Computed values

Calculations on Li2ZnGe (space group Cmcm) with DFT-PBE yield a formation energy of -0.27 eV per atom.
Calculations on GeSi3O8 (space group P312) (P312 order with 50% unlike pairs) with DFT-PBEsol yield a formation energy of -2.56 eV per atom.
Calculations on Ge2BiSb3Te8 (space group Cm) with DFT (LDA) yield a formation energy of -0.01 eV per atom.
With DFT (LDA), we obtain for VSeTe (space group P$\bar{3}$m1, trigonal) (P-3m1 order with 25% unlike pairs) a formation energy of -0.51 eV per atom.
With SCAN, we obtain for HfTi$_2$IrSi$_4$ (space group Pm, monoclinic) (remark: doubtful: it includes the strain energy of another functional's geometry) a formation energy of -0.64 eV per atom.
With SevenNet-l3i5 (machine-learned potential), we obtain for TiSi$_3$O$_8$ (space group C2/m, monoclinic) a formation energy of -2.66 eV per atom.
With r²SCAN+D3(BJ), we obtain for MoReTe$_4$ (space group Cm, monoclinic) a formation energy of -0.08 eV per atom.
Calculations on CdIn$_2$SiO$_6$ (space group P$\bar{6}$m2, hexagonal) with DFT-PBEsol (remark: doubtful: it includes the strain energy of another functional's geometry) yield a formation energy of -1.59 eV per atom.